Computed values

A vacancy of Ga next to interstitial H in wurtzite GaN (P63mc) (charge -1, spin 1/2, about C1 symmetry, nucleus: Ga with 4 N at 1.94 to 1.95 Å, 4.74 Å from the atom with the most spin) was studied in HSE06, where its C$_{Q}$(⁶⁹Ga) equals 2.31 MHz, its asymmetry of the EFG tensor equals 0.80, its net spin within the atom's Voronoi cell equals 0.003 electrons, its site-projected net spin of p character (PAW sphere) equals 0.002 electrons and its N$_{d}$↑ − N$_{d}$↓ in the atom's PAW sphere equals 0.001 electrons.